Computed values

formula & symmetry & case & method & density of states within about 0.4 eV of the Fermi level [states/eV per atom] \\
\hline
Ta2Te3 & - & point defect Cl_Te (site 2 of 3) in a sheet, substituted fraction x = 1/18 & DFT-PBEsol & 0.438 \\
Ag3Cu4 & I4mm & Zn substituting for Cu (site 2 of 4), 5% Zn & DFT-PBEsol & 0.283 \\
NiAu3 & C2/m, monoclinic & point defect Pd_Ni, substituted fraction x = 1/8 & HSE12s & 0.308 \\
Y3VPd12 & P4/mmm, tetragonal & neutral point defect Vac_Pd (site 1 of 5), 32-site supercell & N12 & 0.538 \\